When the Sn-Fe pair (Sn_Si–Fe_i) in diamond cubic elemental silicon (charge +1, spin 3/2, about C2v symmetry, nucleus: Si with 4 Si at 2.35 to 2.36 Å, 4.77 Å from the atom with the most spin, mean of 2 alike) is calculated with r²SCAN on HSE06 geometries (remark: the isotropic part lacks core polarization), the A_iso(²⁹Si) is 2.82 MHz and the ²⁹Si anisotropic hyperfine parameter b (with A∥ = a + 2b) is -0.12 MHz.